Compound & Method & Result \\
\hline
film of cubic ThN(100) on rhombohedral GeTe(11-20) & r2SCAN+rVV10 & shortest interfacial contact distance 2.09 angstrom; interface dipole Δ -1.95 eV \\
film of pyrite CoS2(100) on tetragonal Sr2ZnN2(001) & r2SCAN+rVV10 & shortest interfacial contact distance 3.09 angstrom; interface dipole Δ 2.81 eV \\
film of rhombohedral NaRhO2(10-11) on monoclinic Ga2S3(010) & r2SCAN+rVV10 & shortest interfacial contact distance 1.91 angstrom \\
film of orthorhombic SrSn(010) on hexagonal CdSe(10-10) & r2SCAN+rVV10 & shortest interfacial contact distance 2.82 angstrom; interface dipole Δ -2.30 eV \\
film of tetragonal Sr2Nb5O9(001) on hexagonal SrAs(10-10) & r2SCAN+rVV10 & shortest interfacial contact distance 2.55 angstrom; interface dipole Δ 0.28 eV \\
film of hexagonal WC(10-10) on monoclinic Y2SiO5(10-1) & r2SCAN+rVV10 & shortest interfacial contact distance 1.48 angstrom; interface dipole Δ 1.54 eV \\
P42/n Zr3Si(100) on I-42d MgGeP2(100) & r2SCAN+rVV10 & shortest interfacial contact distance 2.48 angstrom; interface dipole Δ -1.66 eV \\
P6/mmm BaAg5(0001) on R-3m SmSI(0001) & r2SCAN+rVV10 & shortest interfacial contact distance 3.25 angstrom; interface dipole Δ -0.71 eV \\
film of B2 HoRh(110) on cubic KCl(100) & r2SCAN+rVV10 & shortest interfacial contact distance 2.59 angstrom; interface dipole Δ 2.30 eV \\
Fm-3m Co(110) on P21/m HfS3(001) & r2SCAN+rVV10 & shortest interfacial contact distance 2.23 angstrom; interface dipole Δ -0.35 eV \\
film of fcc Pd(110) on orthorhombic Ca2SnO4(101) & r2SCAN+rVV10 & shortest interfacial contact distance 2.03 angstrom; interface dipole Δ 1.49 eV \\
film of rhombohedral Bi4Se3(0001) on ferroelectric orthorhombic HfO2(100) & r2SCAN+rVV10 & shortest interfacial contact distance 3.09 angstrom; interface dipole Δ -0.57 eV \\
P6/mmm NbAu2(10-11) on P21/m HfS3(001) & r2SCAN+rVV10 & shortest interfacial contact distance 2.39 angstrom; interface dipole Δ -0.32 eV \\
film of tetragonal YSi2(001) on cubic MgRh2O4(100) & r2SCAN+rVV10 & shortest interfacial contact distance 1.68 angstrom; interface dipole Δ -0.95 eV \\
film of hexagonal Ho(10-10) on monoclinic GdNbO4(010) & r2SCAN+rVV10 & shortest interfacial contact distance 2.11 angstrom; interface dipole Δ -0.16 eV \\
film of body-centered tetragonal In(001) on tetragonal CuBSe2(103) & r2SCAN+rVV10 & shortest interfacial contact distance 2.58 angstrom; interface dipole Δ -0.37 eV \\